Simulation summary

[r2SCAN+rVV10] TlInBr2 (space group R-3m): mass density = 5.59 g/cm³, decomposition energy (negative if stable) = 55 meV per atom, cohesive energy per atom = 2.78 eV per atom
[DFT (r2SCAN)] ordered Zr0.5Ti0.5Se (space group P-6m2): mass density = 6.61 g/cm³, decomposition energy (negative if stable) = 12 meV per atom, cohesive energy per atom = 5.26 eV per atom, density of states at the Fermi level = 0.12 per eV per atom